We ran PBEsol on HSE06 geometries on an O vacancy with added S (charge 0; 0.7 Å into the amorphous InGaZnO4 from the interface; nearest its centre are S at 0.0 Å, Si at 2.1 Å and Ga at 2.3 Å) in a stack of amorphous SiO2 on an amorphous InGaZnO4 substrate (remark: atoms' shifts narrowly missed their lab check; one small model of the interface) and found that its initial-state Si 2p binding-energy shift caused by the defect (one atom 2.1 Å from the defect's centre) is 0.11 eV, its initial-state Ga 2p binding-energy shift caused by the defect (one atom 2.3 Å from the defect's centre) is -0.02 eV, its initial-state In 3d binding-energy shift caused by the defect (one atom 2.6 Å from the defect's centre) is 0.10 eV, its initial-state O 1s binding-energy shift caused by the defect (one atom 3.0 Å from the defect's centre, the lower in value of 2 sorts there) is -0.04 eV, its initial-state O 1s binding-energy shift caused by the defect (mean over 4 atoms 3.0 Å from the defect's centre, the higher in value of 2 sorts there) is 0.05 eV and its initial-state O 1s binding-energy shift caused by the defect (one atom 3.1 Å from the defect's centre, the lower in value of 2 sorts there) is -0.01 eV.

When interstitial H (charge +1; 0.1 Å into the amorphous SiO2 from the interface; nearest its centre are H at 0.0 Å, Si at 1.5 Å and O at 2.4 Å) in a stack of Si(110) with an overlayer of SiO2 is calculated with PBEsol on HSE06 geometries (remark: atoms' shifts narrowly missed their lab check; one small model of the interface; atoms move off their sites), the initial-state Si 2p binding-energy shift caused by the defect (one atom 3.6 Å from the defect's centre) is 0.26 eV, the initial-state O 1s binding-energy shift caused by the defect (one atom 3.8 Å from the defect's centre) is 0.40 eV and the initial-state Si 2p binding-energy shift caused by the defect (one atom 3.8 Å from the defect's centre) is 0.54 eV.